Calculated properties

| Formula | Symmetry | Case | Functional | Remark | Result |
|---|---|---|---|---|---|
| CoNiGe | - | (10-10) slab, ≈11-Å-thick layer with the outermost Co substituted by Pt, indices in the ordered crystal's lattice basis | DFT-r2SCAN | - | density of states within about 0.2 eV of the Fermi energy 0.583 states/eV per atom; DOS spin polarization near E_F -29.48 %; maximum local spin moment 1.418 μB |
| ordered In0.6Ga0.4Te | #139 | - | DFT (LDA) | - | density of states within about 0.2 eV of the Fermi energy 0.430 states/eV per atom |
| HfVSe4 | #11 | 2D sheet, 1L | HSE06+D3(BJ) | doubtful: the cells may be in different spin or electronic states, so their differences needn't come from the stated change | density of states within about 0.2 eV of the Fermi energy 0.114 states/eV per atom; DOS spin polarization near E_F 24.31 %; maximum local spin moment 1.403 μB |
| Cr4Ni (010) | #69 | 7.7 Å slab | DFT (LDA) | - | density of states within about 0.2 eV of the Fermi energy 1.179 states/eV per atom |
| MoRu3Si2 (110) | #123 | 8.1 Å slab | DFT-HSE06 | - | density of states within about 0.2 eV of the Fermi energy 0.318 states/eV per atom |
| NbWMo | - | (110) slab, ~8 Å slab cut parallel to {10-10} of the hexagonal parent structure, with Co occupying the outermost W sites | DFT-PBEsol | - | density of states within about 0.2 eV of the Fermi energy 1.014 states/eV per atom |
| Pd2NiGe4 (10-11) | #166 | 9.9 Å slab | MGGAC | - | density of states within about 0.2 eV of the Fermi energy 0.398 states/eV per atom |
| Fe2PdNi6 | #12 | - | DFT-HSE06 | - | density of states within about 0.2 eV of the Fermi energy 0.325 states/eV per atom; DOS spin polarization near E_F -31.79 %; maximum local spin moment 3.454 μB |
| Mg5Ga2 | C2/c | (001) surface, 4.5 Å film | DFT (LDA) | doubtful | density of states within about 0.2 eV of the Fermi energy 0.455 states/eV per atom |
| ScPd5Ag2 | #139 | - | r2SCAN+D3(BJ) | doubtful | density of states within about 0.2 eV of the Fermi energy 0.463 states/eV per atom |
| Ca2Al3 (100) | #43 | 10.1 Å slab | DFT-r2SCAN | - | density of states within about 0.2 eV of the Fermi energy 0.652 states/eV per atom |
| W6Ag (10-10) | #148 | 3.4 Å slab | DFT-r2SCAN | - | density of states within about 0.2 eV of the Fermi energy 0.940 states/eV per atom |
| CrAl | - | (110) slab, roughly 11 Å in thickness, outermost Al sites occupied by Zn | DFT-PBEsol | doubtful | density of states within about 0.2 eV of the Fermi energy 0.718 states/eV per atom; DOS spin polarization near E_F 12.48 %; maximum local spin moment 2.715 μB |
| MnAlSi (001) | #129 | 11.4 Å slab | DFT (LDA) | - | density of states within about 0.2 eV of the Fermi energy 0.848 states/eV per atom; DOS spin polarization near E_F -32.05 %; maximum local spin moment 1.496 μB |
| RbNaHgF6 | #149 | - | DFT-HSE06 | doubtful: the cell's symmetry or starting geometry may have kept it from a lower structure | density of states within about 0.2 eV of the Fermi energy 1.177 states/eV per atom |
| Mo3CoNi2Si3 (010) | #44 | 4.0 Å slab | DFT-PBEsol | - | density of states within about 0.2 eV of the Fermi energy 0.704 states/eV per atom |
| Sc3Hf2ZrN6 (010) | #12 | 4.8 Å slab | optB88-vdW | - | density of states within about 0.2 eV of the Fermi energy 0.550 states/eV per atom |
| AuCu2 (110) | #139 | 6.5 Å slab | DFT-HSE06 | - | density of states within about 0.2 eV of the Fermi energy 0.197 states/eV per atom |
| CaLaInGa | F-43m | (110) surface, 8.0 Å film | DFT-r2SCAN | - | density of states within about 0.2 eV of the Fermi energy 0.670 states/eV per atom |
| Si3C (001) | #63 | 10.0 Å slab | rev-vdW-DF2 | - | density of states within about 0.2 eV of the Fermi energy 0.267 states/eV per atom |
| YPt3P (100) | #107 | 4.0 Å slab | MS1 | - | density of states within about 0.2 eV of the Fermi energy 0.442 states/eV per atom |
| NiAg2Cu4 | R3m | (11-20) surface, 4.0 Å film | WC | doubtful | density of states within about 0.2 eV of the Fermi energy 0.499 states/eV per atom; DOS spin polarization near E_F -38.32 % |
| IrIn | C2/m | (100) surface, 17.4 Å film | DFT-HSE06 | doubtful: the cells may differ in a second way, such as a distortion that only some of them made, so their differences needn't come from the stated change | density of states within about 0.2 eV of the Fermi energy 0.482 states/eV per atom |
| VCr8 (100) | #139 | 12.7 Å slab | DFT-HSE06 | doubtful: a missing or small moment may come from starting with too little spin, or none | density of states within about 0.2 eV of the Fermi energy 0.540 states/eV per atom |
| Fe3B4 (010) | #71 | 5.9 Å slab | DFT-PBEsol | - | density of states within about 0.2 eV of the Fermi energy 0.578 states/eV per atom; DOS spin polarization near E_F -51.36 %; maximum local spin moment 1.459 μB |
| Ta4Mo (0001) | #166 | 9.4 Å slab | MS0 | - | density of states within about 0.2 eV of the Fermi energy 1.204 states/eV per atom |
| Hf2Zn3 (001) | #63 | 8.4 Å slab | DFT-HSE06 | - | density of states within about 0.2 eV of the Fermi energy 0.791 states/eV per atom |
| CaLa2O2 | - | (101) slab, approximately 12 Å thick, indexed in the unit cell of the ordered structure | SOGGA | - | density of states within about 0.2 eV of the Fermi energy 0.974 states/eV per atom |
| V2MoGe6 | C222 | (001) surface, 6.6 Å film | DFT-r2SCAN | - | density of states within about 0.2 eV of the Fermi energy 0.786 states/eV per atom; DOS spin polarization near E_F 23.82 %; maximum local spin moment 1.823 μB |
| SrAuIn (100) | #62 | 11.5 Å slab | HSE12s | - | density of states within about 0.2 eV of the Fermi energy 0.563 states/eV per atom |
| SrInSn4 | #71 | - | r2SCAN-L | - | density of states within about 0.2 eV of the Fermi energy 0.400 states/eV per atom |
| PdCuAl2 | #225 | - | mTASK | - | density of states within about 0.2 eV of the Fermi energy 0.180 states/eV per atom; average electron speed at the Fermi level 13.35 10⁵ m/s |